Formula  Space group  Method  L*  CIELAB a*  CIELAB yellow-blue coordinate b*  Chroma C*
tetragonal Pt6ZnBi  P4/mmm  r²SCAN  83  1  -2  3
tetragonal ZrNi6Ga  P4/mmm  r²SCAN  83  1  6  6
monoclinic Sc4Pt2Zn5  P2/m  r²SCAN  78  5  7  9
tetragonal Ni5GaSi  P4/mmm  r²SCAN  83  0.00  9  9
tetragonal Cu3Ge  I4/mmm  r²SCAN  84  9  6  11
orthorhombic Zr3TaRu4  Pmmm  r²SCAN  77  0.00  0.00  1
tetragonal ScMgCo4B4  P4/mmm  r²SCAN  77  0.00  4  4
hexagonal Y3IrAl3Ge2  P-62m  r²SCAN  75  1  -2  2
Sc2CSb  P63/mmc  r²SCAN  77  0.00  3  3
tetragonal Rh4Zn  I4/m  r²SCAN  90  0.00  2  2
tetragonal BaPd2InSn  P4/nmm  r²SCAN  86  -3  24  24
hexagonal Y3CoGa5  P-62m  r²SCAN  77  2  2  3
monoclinic Y2Pd2Ga3  C2/m  r²SCAN  78  3  5  5
ScMgAuAl  F-43m  r²SCAN  70  12  -3  13
tetragonal Ba2CoRhO6  I4/mmm  r2SCAN+U  60  9  21  23
tetragonal HfTi2AgN  P4/mmm  r²SCAN  76  2  -3  4
tetragonal RhPb2  I4/mcm  r²SCAN  82  1  2  2
FeRuRh2  P4/mmm  r²SCAN  89  0.00  1  1
orthorhombic YbIrSi  Pnma  r²SCAN  72  4  2  4
cubic HfNiIrGa  F-43m  r²SCAN  70  5  -2  6
tetragonal Sc2MgBi  P4/mmm  r²SCAN  78  0.00  2  2
triclinic IrS2  P-1  r2SCAN+rVV10  72  0.00  0.00  0.00
orthorhombic BaIn  Cmmm  r²SCAN  79  1  4  4
hexagonal Sr3Ga4Al2  P-6m2  r²SCAN  69  16  1  16
hexagonal LaIr3Sn2  P6/mmm  r²SCAN  79  5  12  13
rhombohedral MgZn3Sb3  R-3  r²SCAN  70  1  -7  7
orthorhombic CuAgAl2  Cmcm  r²SCAN  89  -1  -1  2
hexagonal Zr3PdAu2Al3  P-62m  r²SCAN  77  1  -3  3
C14 VBe2  P63/mmc  r²SCAN  81  -2  2  3
orthorhombic ScRu2Al10  Cmcm  r²SCAN  80  0.00  2  2
orthorhombic Mg2Ag3Sn2  Immm  r²SCAN  81  2  -6  6
tetragonal YPd7Ge2  I4/mmm  r²SCAN  79  -2  2  3